{"compound": "a-Ta2O5 functionalized with OH at 4.7 groups/nm²", "system": "Cl atom (in CH3AlCl; bonded to Al; accepting an H bond from O) of the adsorbed product of the step O-H* + AlMe2Cl → O-AlMeCl* + CH4, surface coverage 0.79 nm⁻²", "method": "PBEsol ΔSCF on r²SCAN+rVV10 geometries", "remark": "not checked against measurements; one small patch, and a learned potential made the glass; the surface is metastable, as it has a lower form; the product may have lower forms", "core-level Cl 2p3/2 binding-energy shift (relative to Cl bonded to Al in gaseous AlMe2Cl) [eV]": -2.28}
{"compound": "α-cristobalite SiO2(101) with 4.9 single silanols per nm²", "system": "reaction O-BH2* + O3 → O-BH(OOOH)* (oxidant's insertion; following O-H* + BH3 → O-BH2* + H2; the grafted B is bonded to one O of the surface), 1.63 nm² cell", "method": "r²SCAN+rVV10", "length of the new B-O bond in the product [Å]": 1.38, "length of the new H-O bond in the product [Å]": 0.98}
{"compound": "a single Ag adatom on bare CoSi2(111), ending in a Si-Co-Si trilayer", "system": "unreacted with the surface", "method": "RPBE", "remark": "the same calculation in r2SCAN+rVV10 missed its lab check", "binding energy against the free atom (positive if bound) [eV]": 2.37}
{"compound": "Al(CH3)3 adsorbed on the Br-precovered (7.7 nm⁻²), Al/Sc-terminated Al3Sc(111) surface", "system": "supercell area of 1.16 nm²", "method": "RPBE//rev-vdW-DF2", "remark": "the same calculation in rev-vdW-DF2 missed its lab check on clean surfaces; it binds differently on the clean surface", "change in adsorption energy from the clean surface (positive if weaker) [eV]": 0.41}
{"compound": "cubic CuI", "space_group": "F-43m", "system": "shear plane (111), shear direction [-1-12], remaining stresses zero", "method": "PBEsol", "true shear stress (at 1.4% shear strain) [GPa]": 0.18, "true shear stress (at 3.5% shear strain) [GPa]": 0.44, "true shear stress (at 7% shear strain) [GPa]": 0.93, "true shear stress (at 10.5% shear strain) [GPa]": 1.44, "true shear stress (at 14% shear strain) [GPa]": 2.00, "true shear stress (at 17.5% shear strain) [GPa]": 2.58}
{"compound": "amorphous ternary oxide containing gallium and zinc in a mole ratio of 2 to 1", "system": "O atom (bonded to 2 Ga and 2 Zn; 2.44 Å from the defect) at an O vacancy holding two H (charge 0; as two H on metals; the missing O was bonded to 2 Ga and 2 Zn; nearest metals Ga at 2.2 Å, Ga at 2.4 Å, Zn at 2.5 Å, Zn at 2.6 Å and Ga at 3.6 Å)", "method": "LAK on r²SCAN geometries", "remark": "such values missed their lab check; a learned potential made the glass", "quadrupole coupling C_Q of ¹⁷O [MHz]": -2.59}
{"compound": "unmodified gold (111)", "system": "ordered monolayer of the phosphonic acid C6H7O3P (R-PO(OH)2 → RPO3* + H2, R = phenyl), molecular coverage 3.43 nm⁻², 1 per periodic cell", "method": "optB88-vdW on rev-vdW-DF2 geometries", "remark": "not checked against measurements; without the herringbone reconstruction", "reaction energy per molecule (from the uncoated surface and the gas, negative if favourable) [eV]": 0.72}
{"compound": "monoclinic HfO2", "system": "complex of a substitutional sulfur impurity at the oxygen site and a substitutional strontium impurity at the hafnium site, +2 charge state, on the oxygen site with 3 hafnium neighbors between 2.04 and 2.14 Å", "method": "r²SCAN", "remark": "such values missed their lab check, which had only other elements", "initial-state Hf 4f binding-energy shift from the perfect crystal (one atom 2.6 Å from the defect's centre) [eV]": 0.57, "initial-state Hf 4f binding-energy shift from the perfect crystal (one atom 3.3 Å from the defect's centre) [eV]": 0.38, "initial-state Hf 4f binding-energy shift from the perfect crystal (one atom 3.5 Å from the defect's centre) [eV]": 0.38, "initial-state Hf 4f binding-energy shift from the perfect crystal (one atom 3.7 Å from the defect's centre) [eV]": 0.63}
{"compound": "A-type La2O3", "system": "substitutional iron impurity at the lanthanum site, M_tot = 4 μ_B at q = -1, M_tot = 3 μ_B at q = -2", "method": "r²SCAN + one-dimensional multiphonon theory with HSE06 coupling", "remark": "it has rearranged away from the named sites; a real capture probably passes through an excited state; one vibration describes it poorly; from an extrapolated curve; such values missed their lab check badly, and real capture can be far faster", "direct multiphonon capture cross-section at 300 K (electron capture at charge -1) [cm²]": 1.7e-17}
{"compound": "amorphous In-Ga-Zn oxide (In:Ga:Zn = 1:4:1)", "system": "O atom (neighbours Ga at 1.85 Å (which has 4 O), Ga at 1.98 Å (5 O), In at 2.20 Å (6 O), Zn at 2.24 Å (5 O)), defect-free, quenched sample 3, 1 eV broadening, energy scale calibrated to ZnO's measured peak", "method": "r²SCAN with half a core hole", "remark": "such values missed their lab check; a learned potential made the glass", "onset of the O K-edge absorption (where the cross-section reaches 0.25 Mb) [eV]": 532.98, "centroid of the O K-edge absorption (over 528 to 548 eV) [eV]": 538.86, "peak energy of the O K-edge absorption (1st of 3 peaks) [eV]": 536.0, "peak energy of the O K-edge absorption (2nd of 3 peaks) [eV]": 538.8, "peak energy of the O K-edge absorption (3rd of 3 peaks) [eV]": 546.1}
{"compound": "a 5-atom Bi cluster on bare RuO2(110)", "system": "lowest flat-lying form", "method": "PBEsol", "remark": "the slab's magnetism may be an artefact", "shortest Bi-Bi distance within the cluster [Å]": 3.06, "shortest distance to a surface O atom [Å]": 2.17, "net Bader charge on the cluster [e]": 2.91, "net Hirshfeld spin moment on the cluster [μB]": 0.0, "adhesion energy against the free cluster frozen in this shape (positive if bound) [eV]": 10.06}
{"compound": "bare wurtzite ZnO(10-10)", "system": "C atom (in CH3; bonded to 3 H, and to Zn of the surface) of the adsorbed product of the step GaMe3 → GaMe2* + Me*, coverage 0.75 per nm²", "method": "PBEsol ΔSCF on r²SCAN+rVV10 geometries", "remark": "its lab check passed, but had no case like this; the product may have lower forms", "core-level C 1s binding energy (from the vacuum level of the adsorbate-free surface, calibrated to one measured line) [eV]": 287.89}
{"compound": "bromine loss from adsorbed MoBr3 (MoBr3* → MoBr2* + Br*) on the Mo/Si-terminated (110) slab of tetragonal MoSi2", "method": "optB88-vdW//rev-vdW-DF2", "remark": "this method puts whole depositions too far uphill", "reaction energy (each species adsorbed separately) [eV]": 0.08}
{"compound": "Mo(PhEt)2 adsorbed on Mo(111)", "system": "PhEt: ethylbenzene", "method": "detailed balance with unit sticking on r²SCAN+rVV10//rev-vdW-DF2", "remark": "the same calculation in rev-vdW-DF2 missed its lab check on binding energies; an adsorbate's ring lies on the surface, and has nearly left its metal; some starts fell apart, so it may be short-lived", "log10 of the desorption rate constant in s⁻¹ (200 °C)": -15.1, "log10 of the desorption rate constant in s⁻¹ (300 °C)": -9.3, "log10 of the desorption rate constant in s⁻¹ (400 °C)": -5.3}
{"compound": "the reaction SiBr2Cl2* → SiBrCl2* + Br* on Si-terminated HfSi(210) (axes b < c < a)", "method": "r²SCAN+rVV10//rev-vdW-DF2", "remark": "the same calculation in rev-vdW-DF2 missed its lab check", "activation barrier from the adsorbed reactant [eV]": 0.28, "energy of the transition state relative to the gas-phase reactant [eV]": -0.56}
{"compound": "corundum (Al2O3)", "system": "substitutional nickel impurity at the aluminum site, charge -1, spin 1, about C3 symmetry, nucleus: Al with 6 O at 1.86 to 1.98 Å, 3.49 Å from the atom with the most spin, mean of 3 alike", "method": "HSE06", "remark": "the isotropic part lacks core polarization", "principal ²⁷Al hyperfine value (smallest in size) [MHz]": -0.15, "principal ²⁷Al hyperfine value (middle in size) [MHz]": -0.33, "principal ²⁷Al hyperfine value (largest in size) [MHz]": 1.18}
{"compound": "bare (100) face of TiN", "system": "surface Ti atom (bonded to 5 N, and to O of the adsorbate; 0.1 Å above the adsorbate-free surface's top heavy atom) beside intact adsorbed SOCl2, surface coverage 0.86 nm⁻²", "method": "RPBE ΔSCF on r²SCAN+rVV10 geometries", "remark": "its lab check passed, but had no case like this; partly dissociated, with a bond stretched by over 18%; at best metastable, as a reacted form is lower", "core-level Ti 2p3/2 binding-energy shift (relative to the substrate's own line) [eV]": 0.39}
{"compound": "thermal ALD of Ti5Si3 on Si/Ti-terminated Ti5Si3(0001) from Ti(CH3CH(CH3)O)4, then SiH3CH3", "system": "doses: 10 Pa for 2 s then 100 Pa for 10 s, with 5 s purges", "method": "a mean-field microkinetic model on rev-vdW-DF2 (worse than guessing on published processes)", "remark": "this model missed its lab check; the model has no sink for the precursor's carbon, so any that stays limits growth; saturation is unsure, as dense layers rebuild the surface; no growth of Ti5Si3, with solid SiC favoured; that may be false, as this functional puts deposition too far uphill", "net Si growth per cycle (300 °C) [atoms/nm²]": 0.00, "net Ti growth per cycle (300 °C) [atoms/nm²]": 0.00, "net Si growth per cycle (400 °C) [atoms/nm²]": 0.00, "net Ti growth per cycle (400 °C) [atoms/nm²]": 0.00}
{"compound": "gas-phase abstraction by O from Co(acetylacetonate)2, giving Co(CH3C(O)CHC(CH2)O)(acetylacetonate) + OH", "system": "acac: acetylacetonate", "method": "ωB97M-V//ωB97X-D3(BJ)", "remark": "this method missed its lab check on transition metals' reaction enthalpies", "reaction enthalpy at 298 K [kJ/mol]": -35.7, "Gibbs energy of reaction at 100 °C and 1 bar [kJ/mol]": -45.8, "Gibbs energy of reaction at 200 °C and 1 bar [kJ/mol]": -49.0, "Gibbs energy of reaction at 300 °C and 1 bar [kJ/mol]": -52.3, "Gibbs energy of reaction at 400 °C and 1 bar [kJ/mol]": -55.8}
{"compound": "one-electron, one-H⁺ reduction of the aqueous dianion [VOF5]²⁻ giving [VF5(OH)]²⁻", "method": "PBE0-D3(BJ)/SMD//B3LYP-D4 with 12 explicit outer waters", "remark": "the method's mean absolute error on like measurements is 0.19 V", "standard reduction potential vs SHE [V]": 0.85}
{"compound": "In2O3 in the amorphous phase", "system": "O atom (bonded to 3 In; 3.10 Å from the defect) at an O vacancy with one H 2.1 Å away (charge -1; as H on metal; the missing O was bonded to 3 In; the metals nearest to the vacant site are In at 1.6 Å, In at 1.8 Å, In at 2.1 Å, In at 3.6 Å and In at 3.8 Å)", "method": "r²SCAN", "remark": "such values missed their lab check; a learned potential made the glass; it may ionize in a larger cell; metals trap two of the electrons, and in HSE06 such forms are almost never as stable as charge +1", "quadrupole coupling C_Q of ¹⁷O [MHz]": 5.02, "field-gradient asymmetry η": 0.17}
{"compound": "VSi2", "space_group": "P6222", "system": "free-standing 0.82 nm diameter [0001] nanowire, 27 atoms per repeat, as V9Si18", "method": "r²SCAN", "remark": "magnetic here, unlike the bulk, perhaps spuriously", "mean change in bond length on relaxing from the ideal cut [%]": -0.6, "largest distance between nuclei across the wire [Å]": 7.4}
{"compound": "InAlP2 (P-4m2) containing 1.4×10²¹ Cd atoms/cm³ in place of 12.5% of the In atoms", "system": "ordered alloy phase, periodic dopants in the neutral charge state, undoped r2SCAN lattice vectors, spin-orbit effects omitted", "method": "r²SCAN", "remark": "not checked against measurements", "band velocity relative to the undoped band's (corrected for the array's band folding, at the Fermi surface)": 0.94, "spectral weight kept by the unfolded band (at the Fermi surface) [%]": 76, "share of the band on Cd (at the Fermi surface) [%]": 7.2, "share of the band on the replaced atom before doping (at the Fermi surface) [%]": 2.2}
{"compound": "3C-CSi", "space_group": "F-43m", "system": "substitutional tungsten impurity at the silicon site, charge state +1, 1 unpaired electron", "method": "r²SCAN", "displacement of W from the lattice site [Å]": 0.00}
{"compound": "rocksalt-structured AlN with 12.5% of its cation sites taken by Ca and 12.5% by Sn", "system": "zero pressure, one Al36Ca6Sn6N48 SQS", "method": "r²SCAN+rVV10", "effective coordination number of Al": 5.5, "mean bond length of Al [Å]": 2.053, "effective coordination number of Sn": 5.8, "mean bond length of Sn [Å]": 2.159, "effective coordination number of Ca": 5.8, "mean bond length of Ca [Å]": 2.274}
{"compound": "BN", "space_group": "F-43m", "system": "N on B's site, net spin 1 μB at charge +1 and 0 μB at charge 0", "method": "HSE06 + one-dimensional multiphonon theory", "remark": "from an extrapolated curve; other routes probably dominate; depends on where the coupling is taken; such values missed their lab check badly, and real capture can be far faster", "direct multiphonon capture cross-section at 300 K (electron capture at charge +1) [cm²]": 4.9e-21, "direct multiphonon capture cross-section at 150 K (electron capture at charge +1) [cm²]": 8e-21, "direct multiphonon capture cross-section at 450 K (electron capture at charge +1) [cm²]": 5.6e-21, "direct multiphonon capture coefficient at 300 K (electron capture at charge +1) [cm³/s]": 8.9e-14, "activation energy of the capture cross-section near 300 K (electron capture at charge +1) [eV]": -0.01}
{"compound": "orthorhombic IrSi", "space_group": "Pnma", "system": "diffusion of interstitial argon, Ar kicks out Si and takes its lattice site en route", "method": "RPBE on rescaled r²SCAN geometries", "remark": "not checked against measurements; the small cell strains the interstitial, raising its energy; the small cell strains the saddle, raising its energy; a lower path may have been missed", "migration barrier for diffusion along [010] (without zero-point energy) [eV]": 2.16, "migration barrier for diffusion along [010] (with zero-point energy from r2SCAN) [eV]": 2.15}
{"compound": "single He atom inserted into amorphous W2N", "system": "ensemble average over cells, tunneling effects ignored", "method": "RPBE + harmonic transition-state theory on rescaled r²SCAN geometries and vibrations", "remark": "not checked against measurements; leaves out a cell with no converged saddle; for H in metallic glasses such barriers are mostly above the measured ones; a learned potential made the glass; may be off by several orders of magnitude", "log10 of the diffusivity in m²/s (25 °C)": -58.4, "log10 of the diffusivity in m²/s (100 °C)": -48.0, "log10 of the diffusivity in m²/s (400 °C)": -29.5}
{"compound": "SiO2 on the polar faces of GaN", "system": "Si atom (bonded to 4 O at 1.57 to 2.04 Å; 4.3 Å from the defect's centre; 2.5 Å into the amorphous SiO2 from the interface at the Ga face (0001) of GaN) at an O vacancy with added H (charge +3; 1.6 Å into the amorphous SiO2 from the interface at the Ga face (0001) of GaN) in a stack", "method": "PBEsol ΔSCF on HSE06 geometries", "remark": "atoms' shifts narrowly missed their lab check; one small model of the interface; atoms move off their sites; the passivant doesn't stay bonded at the defect; a final state kept from drawing electrons into an empty level; the frozen core made Si's shifts 12% too large in test molecules", "core-level Si 2p binding-energy shift (relative to the mean line inside the amorphous SiO2 without the defect) [eV]": 1.63, "initial-state part of the Si 2p shift (relative to the mean line inside the amorphous SiO2 without the defect) [eV]": 2.08, "final-state (screening) part of the Si 2p shift (relative to the mean line inside the amorphous SiO2 without the defect) [eV]": -0.45}
{"compound": "one Re atom on free-standing monolayer h-BN with a 21.8° tilt boundary of pentagons and heptagons, with N-N bonds", "method": "HSE06+rVV10 on r²SCAN+rVV10 geometries", "remark": "not checked against measurements; the saddle is unconfirmed; a trap on the path costs more to leave; from below, a trap on the path costs more to leave; assumes that the spin changes freely", "barrier to pass through the sheet from where it lands (from above) [eV]": 1.54, "barrier to pass through the sheet from where it lands (from below) [eV]": 1.33}
{"compound": "amorphous ternary oxide containing indium and zinc in a mole ratio of 1 to 2", "system": "O atom (bonded to 1 In and 4 Zn; 3.07 Å from the defect) at an O vacancy holding one H (charge +1; as H on metal; the missing O was bonded to 2 In and 2 Zn; nearest metals Zn at 1.9 Å, In at 2.1 Å, In at 2.2 Å, Zn at 2.7 Å and Zn at 3.4 Å)", "method": "LAK on r²SCAN geometries", "remark": "such values missed their lab check; a learned potential made the glass; includes a lasting rearrangement of the glass; the sign means little, as η is near 1", "quadrupole coupling C_Q of ¹⁷O [MHz]": -1.28}
{"compound": "amorphous 4:1:1 indium-gallium-zinc oxide", "system": "O atom (neighbours Ga at 1.91 Å (which has 3 O), Zn at 2.06 Å (4 O), In at 2.11 Å (5 O), In at 2.34 Å (6 O); 3.21 Å from the defect) at interstitial H (charge -1; as H on metal; nearest metals Ga at 1.6 Å, Zn at 1.8 Å, In at 2.5 Å, Zn at 2.7 Å and Ga at 3.1 Å)", "method": "r²SCAN", "remark": "such values missed their lab check; a learned potential made the glass; usually not the lowest form at this charge; includes a lasting rearrangement of the glass", "quadrupole coupling C_Q of ¹⁷O [MHz]": 2.58, "field-gradient asymmetry η": 0.77}